Computed values

formula, symmetry, system, functional, result
CdHgBr4, P-4m2, "Te substituting for Br (next to 2 Hg), under +0.75% of biaxial strain in the (001) plane, 1 in 16", PBE+D3(BJ), length of lattice vector a 4.205 Å; c 11.30 Å; average distance from the dopant site to its 2 nearest neighbors 2.706 Å; change in average atomic volume 0.327 %
LiNiGa2, Fm-3m, "Ru replacing Ni, 1 in every 8 substituted", DFT-r2SCAN, length of lattice vector a 5.864 Å; average distance from the dopant site to its 8 nearest neighbors 2.581 Å; change in average atomic volume 1.401 %
Sn3SiO8, Cmmm, "N replacing O (next to 1 Si and 2 Sn), 1 in every 16 substituted", DFT-PBE, length of lattice vector a 6.633 Å; b-axis length 6.650 Å; c 6.238 Å; average distance from the dopant site to its 3 nearest neighbors 2.036 Å; change in average atomic volume 0.967 %
W3ZrS8, P-6m2, "Cl replacing S (site 1 of 4), 1 in every 24 substituted", PBE+D3(BJ), length of lattice vector a 3.240 Å; c 24.12 Å; average distance from the dopant site to its 3 nearest neighbors 2.520 Å; change in average atomic volume -0.172 %